First-principles data

LaThN2(0001) slab in P6_3/mmc, hexagonal / r2SCAN / surface energy: 1.3 J/m2
Th3CN2 in P-3m1, trigonal / r2SCAN / net magnetic moment: 0.0 μB/atom
Mo5Sn in P4/nmm / a learned potential, on slabs that it relaxed and DFT didn't / mean surface energy of the equilibrium shape, from slabs that a learned potential relaxed and DFT didn't: 1.33 J/m² / share of the equilibrium shape on its main form of face, from slabs that a learned potential relaxed and DFT didn't: 67 % / flatness of the equilibrium shape, from slabs that a learned potential relaxed and DFT didn't: 3.88 / elongation of the equilibrium shape, from slabs that a learned potential relaxed and DFT didn't: 1 / sphericity of the equilibrium shape, from slabs that a learned potential relaxed and DFT didn't: 0.68
Hg4In3Ga5S16 in I-4, tetragonal / r2SCAN+rVV10 / volume: 24 Å³/atom
La2In in P6_3/mmc, hexagonal, spin-paired calculation / r2SCAN+rVV10 / density: 6.76 g/cm³ / cohesive energy: 4.18 eV/atom / states at Fermi level: 1.256 per eV per atom
marcasite FeTe2(110) slab, spin-paired calculation / r2SCAN+rVV10 (remark: may be polar) / surface energy: 1.2 J/m2
AcCuPb in P6_3/mmc, hexagonal / r2SCAN / volume: 28 Å³/atom
Os3Ir/Os(0001), 400 °C, 100 Pa / VASP (RPBE) / lowest exchange energy with the second layer: 0.66 eV / barrier of O + H: 1.45 eV / barrier of OH + H: 0.97 eV / log10 of the cleaning time in seconds: 0.48
LiIrB(111) slab in Fddd, orthorhombic / PBE / surface energy: 1.6 J/m2
Ag9Au2Sb in C2/m, monoclinic / PBEsol / density: 11.83 g/cm³ / states at Fermi level: 0.29 per eV per atom
Si grown at 800 °C and doped with Ga to 10^19.5 cm⁻³ / our DFT code (r2SCAN) (remark: an upper limit) / log10 of the compensating charge per cm³: 12
LaPt2In(10-12) slab in P6_3/mmc, hexagonal / r2SCAN / work function: 3.6 eV